Calculated properties

- InGaPAs (Pmc21): DFT-PBEsol (remark: without LO-TO splitting) ω_max(Γ) 356 1/cm
- CGe2Si5 (I-42m), +2.25% shear strain between [110] and [001]: PET-OMat-S+D3(BJ) (machine-learned potential) (remark: without LO-TO splitting) ω_max(Γ) 676 1/cm
- intermetallic HfNb5 (Cmmm), on the lattice of TaNb5: DFT-r2SCAN (remark: without LO-TO splitting) ω_max(Γ) 189 1/cm
- YIn2GaN4 (yttrium indium gallium nitride) (P3m1): DFT-PBEsol (remark: without LO-TO splitting) ω_max(Γ) 645 1/cm
- Ba2H3Br (P-3m1): BLYP (remark: without LO-TO splitting) ω_max(Γ) 845 1/cm
- TiP2O6F2 (P-3m1), -1.5% biaxial strain in the (0001) plane: HSE06+D3 (remark: without LO-TO splitting) ω_max(Γ) 1215 1/cm
- SnO2 (P-3m1): rVV10 (remark: without LO-TO splitting) ω_max(Γ) 474 1/cm; vs lab value: SnO2 (rutile, P42/mnm): highest zone-centre phonon 782 cm⁻¹ (single crystal, B2g, Raman active)
- SrRuRhP2 (strontium ruthenium rhodium phosphide) (I-4m2): DFT-PBEsol (remark: without LO-TO splitting) ω_max(Γ) 399 1/cm
- BiSeO (I4/mmm): MACE-MPA-0 (machine-learned potential) (remark: without LO-TO splitting) ω_max(Γ) 372 1/cm
- chalcopyrite AgAlS2 (I-42d), +1.2% biaxial strain in the (001) plane: DFT-PBEsol (remark: without LO-TO splitting) ω_max(Γ) 432 1/cm
- La4Y2O9 (lanthanum yttrium oxide) (P3m1): DFT-PBEsol (remark: without LO-TO splitting) ω_max(Γ) 555 1/cm
- NaBiSn2O6 (sodium bismuth tin oxide) (R3): SevenNet-0 (machine-learned potential) (remark: without LO-TO splitting) ω_max(Γ) 684 1/cm
- PdSnSe2 (palladium tin selenide) (R-3m): WC (remark: without LO-TO splitting) ω_max(Γ) 151 1/cm
- ZnAgRhH6 (zinc silver rhodium hydride) (F-43m): DFT-r2SCAN (remark: without LO-TO splitting) ω_max(Γ) 2028 1/cm
- SrMgZnN2 (strontium magnesium zinc nitride) (I4mm): DFT-r2SCAN (remark: without LO-TO splitting) ω_max(Γ) 741 1/cm
- Z-phase NbCrN, +2% uniaxial strain along [001], other dimensions held: MACE-MPA-0 (machine-learned potential) (remark: without LO-TO splitting) ω_max(Γ) 522 1/cm